Zr36In18N18F (space group P-6m2, hexagonal) (no spin) was studied in r²SCAN, where its volume equals 17.3 Å³/atom.
As on S's site in Mg2ZnS3 (space group Cc) was studied in the study of a defect (r2SCAN, against HSE06's band edges), where its defect's formation energy in mid-gap, under the growth that favours it equals 1.42 eV.
Ga3SbTe3 (space group Cm, monoclinic) was studied in r2SCAN+rVV10, where its energy of formation equals -0.32 eV/atom.
Within r2SCAN+rVV10, the (10-17) facet of Lu2AsTe (space group R-3m, rhombohedral) is found to have a work function of 3.54 eV.
YScSe2 (space group R3m) was studied in r2SCANh, where its energy of formation equals -1.93 eV/atom.
Mn4Al3 (space group C2/m, monoclinic) was studied in r²SCAN, where its density equals 4.94 g/cm³, its energy above competing phases equals 112 meV/atom, its cohesive energy equals 3.56 eV/atom and its states at Fermi level equals 0.75 per eV per atom.
Within r²SCAN, La4Co2Sn5 (space group C2/m, monoclinic) is found to have a largest atomic moment of 1.67 μB, a magnetisation of 0.00 T, a size of the spin polarisation at Fermi level of 0.00 % and a lead of parallel spins over the best other order of -12 meV per magnetic atom.
Within r2SCAN+rVV10, P4O3S6 (space group P2_1/m, monoclinic) is found to have a shear modulus of 8 GPa and a Young's modulus of 20 GPa.
SrCdGa3 (space group I-4m2) was studied in r²SCAN, where its bulk modulus equals 55 GPa.
CaFe3O5 (space group Cmcm, orthorhombic) (ion: Li, by: interstitial, directions: 1) was studied in r2SCAN (on a learned potential's structures, which DFT didn't relax again where its forces were small, with any size correction from that potential's own relaxations), where its migration barrier for interstitial Li along the easiest path equals 1.951 eV.
MgBe2Se3 (space group Cmc2_1, orthorhombic) was studied in r2SCAN+rVV10, where its volume equals 19.7 Å³/atom.
Within r²SCAN, a neutral vacancy on the N sublattice in MgTiN2 (space group I-42d, tetragonal) is found to have a change of the net moment by a vacancy of 0.00 μB.
The (11-22) facet of ordered HgSe0.2S0.8 (space group P3m1, trigonal) was studied in r2SCAN+rVV10, where its surface energy equals 0.36 J/m2.
Within r²SCAN, AgSnF6 (space group P-1, triclinic) is found to have a density of 4.86 g/cm³, an energy above competing phases of -33 meV/atom and a cohesive energy of 3.60 eV/atom.
Within r2SCAN+U, Ba16Mn7CrO32 (space group C2/m, monoclinic) is found to have an energy of formation of -2.63 eV/atom.
Within r2SCAN+rVV10, BaAgSF (space group P4/nmm) is found to have a density of 5.95 g/cm³, an energy above competing phases of -51 meV/atom and a cohesive energy of 4.64 eV/atom.
ordered Mg0.25Cd0.25Zn0.5Te (space group I-42m, tetragonal) was studied in a fit to the RPA's screening (on r2SCAN's bands), where its inverse range of the screening equals 1.14 Å⁻¹.
ZnBeGe2N4 (space group Pmn2_1, orthorhombic) was studied in derived from a search for surface states (r2SCAN), where its share of the crystal's semilocal gap that the face keeps equals 95 %.
Within r²SCAN, cubic Ca2Ge is found to have a shear modulus of 27 GPa and a Young's modulus of 66 GPa.
Within r²SCAN, Mg2HfTa3N6 (space group P6_3/mcm, hexagonal) is found to have a volume of 10.5 Å³/atom.
The (001) surface of Mg2BN2Br (space group C2/c) was studied in r²SCAN, where its surface energy equals 0.58 J/m2.
The (112) facet of Nd2Bi (space group I4/mmm, tetragonal) was studied in r2SCAN+rVV10, where its work function equals 3.24 eV.
Within r²SCAN, V5Cr3 (space group P4/mmm) is found to have an energy of formation of 0.02 eV/atom.
The (010) surface of Sc2Zr3Ge4 (space group Pnma) (slab: large) was studied in the study of adsorption in BEEF-vdW (on RPBE's structures), where its spread of the adsorption energy of CO over BEEF-vdW's ensemble equals 0.20 eV.
A neutral vacancy on the O sublattice in RhAsO4 (space group I4_1md, tetragonal) (O-rich) was studied in r²SCAN, where its defect formation energy equals 2.89 eV.
NaMg4(AsO4)3 (space group I-42d) (face: (1 0 3)) was studied in r2SCAN+rVV10, where its surface energy of the lowest termination of (103) equals 1.17 J/m².
Within r²SCAN, the (010) facet of HfZnAl (space group Cmmm, orthorhombic) is found to have a surface energy of 1.87 J/m2.
Within RPA, on RPBE's structures, the (001) facet of CaZr2Ir2 (space group I4/mmm, tetragonal) (sites: 1) is found to have an adsorption energy of H in the RPA of -0.53 eV.
Within HSE06, AlTaO4 (space group Cmmm, orthorhombic) is found to have an energy of formation of -2.99 eV/atom.
Within r²SCAN, epsilon1-Cu3Ge (space group Pmmn, orthorhombic) is found to have a mean linear thermal expansion at 300 K in the full quasi-harmonic approximation by r2SCAN of 21.7 10⁻⁶/K and a share of the positive part of the expansion at 300 K that modes with a negative Grüneisen parameter cancel, by r2SCAN of 0.00 %.
Zr4CoCu (space group P4/mcc) was studied in r²SCAN, where its energy of formation equals -0.14 eV/atom.
Within r²SCAN, Ca2ZrO4 (space group Pbam, orthorhombic) is found to have a depth of the self-trapped hole's level of 1.52 eV, a hole self-trapping energy of 0.45 eV and a depth of the level of a hole self-trapped on O of 1.52 eV.